Calculations on a beryllium–germanium defect pair (Be<sub>Al</sub>–Ge<sub>Al</sub>) in Al1 N1 (defect charge +1, C1 point symmetry) with HSE06 at r²SCAN's lattice yield a mean distance from Be to 2 N neighbours (for the defect's Be) of 1.702 Å. With optB88-vdW on rev-vdW-DF2 geometries, we obtain for an ordered monolayer of the phosphonic acid C10H6F17O3P (R-PO(OH)2 → RPO3* + H2, R = 1H,1H,2H,2H-perfluorodecyl) on bare Co(0001) (3.17 molecules per nm², 1 per cell) (remark: not checked against measurements; uncertain by about 0.2 μB) a change in the ferromagnetic slab's spin moment on coating of 0.3 μB per molecule. Calculations on B replacing one Si atom near the interface of the Si<sub>3</sub>N<sub>4</sub>/Si(001) stack after H addition (3.8 angstroms inside the silicon from interface 1) with HSE06 (remark: one site in one model; not checked against measurements) yield a binding energy (positive if bound) relative to a free H atom (Fermi level at the VBM of Si) of 2.88 eV, a binding energy (positive if bound) relative to a free H atom (Fermi level at mid-gap of Si) of 2.32 eV and a binding energy (positive if bound) relative to a free H atom (Fermi level at the CBM of Si) of 1.76 eV. With r²SCAN with semicore states, we obtain for an O atom (bonded to 3 In and 1 Ga at 1.83 to 2.29 Å) in amorphous 3:1:1 indium-gallium-zinc oxide (sample 8, generated by quenching, no defect introduced) (remark: such values missed their lab check; a learned potential made the glass) a quadrupole coupling C_Q of ¹⁷O of 2.27 MHz. Calculations on the etch step CCl4(g) → CCl3 (near the surface, with no covalent bond to it) + Cl (on 2 Zr), where the CCl3 is held as a cation (CCl4 breaking its C-Cl bond) on ZrO<sub>2</sub>(001) (monoclinic phase, bare surface) (cell area 1.07 nm²) with transition-state theory on r²SCAN+rVV10 (remark: not checked against measurements; the saddle may be that of another motion; the surface is metastable, as it has a lower form) yield a log10 of the rate of crossing the barrier in s⁻¹ (from the gas at 1 Torr, per free site, 25 °C) of 0.2, a log10 of the rate of crossing the barrier in s⁻¹ (from the gas at 1 Torr, per free site, 250 °C) of 0.9, a log10 of the rate of crossing the barrier in s⁻¹ (from the gas at 1 Torr, per free site, 600 °C) of 1.4, a log10 of the rate constant of crossing the barrier in s⁻¹ (from the adsorbed state, 25 °C) of 1.3, a log10 of the rate constant of crossing the barrier in s⁻¹ (from the adsorbed state, 250 °C) of 6.1 and a log10 of the rate constant of crossing the barrier in s⁻¹ (from the adsorbed state, 600 °C) of 8.7. With r²SCAN+rVV10, we obtain for Pca2₁ Hf<sub>0.5</sub>Zr<sub>0.5</sub>O<sub>2</sub> with Al on 12.5% and W on 6.25% of the cation sites (stress-free, one SQS (Hf<sub>13</sub>Zr<sub>13</sub>Al<sub>4</sub>W<sub>2</sub>O<sub>64</sub>), homogeneous switching, polar layers become spacers and spacers become polar) a mean travel of the anions relative to the cations of 0.381 Å and an effective charge of an anion over its travel of -1.94 e. With harmonic transition-state theory on r²SCAN+rVV10//rev-vdW-DF2, we obtain for HCOOH* → HCOO* + H* on Ru(10-15) already carrying 8.9 × 10¹⁴ O adatoms/cm² (A = 1.35 nm²) (remark: the same calculation in rev-vdW-DF2 missed its lab check on clean surfaces' barriers; the layer rearranges into a higher form than its reference, and a lower one may exist; the search may have missed a lower arrangement of the layer; any barrier to entering the layer is left out) a log10 of the reaction probability per collision from the gas (300 °C, if the layer doesn't block it) of -1.0. With r²SCAN+rVV10, we obtain for the reaction Si-O + H2S → Si-SH + H-O of one molecule with one Si-O bond in amorphous organosilicate dielectric (SiCOH) averaging 0.33 methyl groups per silicon atom (simulated as Si<sub>30</sub>C<sub>10</sub>O<sub>55</sub>H<sub>30</sub>) (at one 1.63 Å bond picked for a low product, with the attacked Si bonded to 3 O and 1 C, and the leaving O to 2 Si at an angle of 151° to the bond, before the molecule comes) (remark: the glass is a bond-switching model) a Bader charge of the attacked Si of 3.15 e and a Bader charge of the leaving O of -1.65 e. Calculations on oxidation of the Ge-H bond of GeH<sub>2</sub>(SiH<sub>3</sub>)-H (SiGe cluster model) by H<sub>2</sub>O<sub>2</sub>(aq) with NH<sub>3</sub>(aq) (one-step oxidation mechanism, with 3 additional explicit waters, etchant as a preformed complex at 1 M) with ωB97M-V/C-PCM//B3LYP-D4 (remark: this method missed its lab check; probably too high, as this functional overestimates saddles with a long O-O bond) yield a Gibbs energy of the transition state relative to the separated reactants (Ge-O forms, H-O forms, Ge-H breaks, O-O breaks and H transfer, 25 °C) of 170.5 kJ/mol. Calculations on an In atom (neighbours O at 2.09, 2.10, 2.11, 2.13 and 2.21 Å; nearest metal Zn at 2.97 Å; 5.12 Å from the defect) at an O vacancy holding one H (charge 0; as H on metal; the missing O was bonded to 1 In, 1 Ga and 2 Zn; nearest metals Zn at 1.8 Å, Ga at 1.9 Å, Zn at 2.1 Å, In at 2.6 Å and Zn at 3.3 Å) in amorphous 4:2:3 indium-gallium-zinc oxide with LAK on r²SCAN geometries (remark: not checked against measurements; a learned potential made the glass; it may ionize in a larger cell; the isotropic part lacks core polarization; this form is never the stable one in HSE06) yield an isotropic ¹¹⁵In hyperfine coupling of 191 MHz, a principal ¹¹⁵In hyperfine value (smallest in size) of 188 MHz, a principal ¹¹⁵In hyperfine value (middle in size) of 189 MHz and a principal ¹¹⁵In hyperfine value (largest in size) of 195 MHz. Calculations on a V_O–F complex near the interface of SiO<sub>2</sub> with Si(001), model 3 (d<sub>int</sub> = 1.8 Å (in a-SiO<sub>2</sub>, from interface #1)) with HISS (remark: one site in one model; shallow levels aren't counted; its depth differs with its charge) yield a stable charge with the Fermi level at the VBM of Si of 1 e and a stable charge with the Fermi level at the CBM of Si of 0.00 e. Calculations on Se on Si's site in zinc-blende SiGe in F-43m (an ordered alloy, charge +1, spin 1/2, about Td symmetry, nucleus: Si with 4 Ge at 2.38 to 2.40 Å, 2.38 Å from the atom with the most spin, mean of 12 alike) with HSE06 (remark: the isotropic part lacks core polarization) yield a principal ²⁹Si hyperfine value (smallest in size) of 4.68 MHz, a principal ²⁹Si hyperfine value (middle in size) of 4.85 MHz and a principal ²⁹Si hyperfine value (largest in size) of 5.28 MHz.